* O11Ta2Tl2WZr (P-1, No. 2): DFT-r2SCAN energy of formation -2.7 eV/atom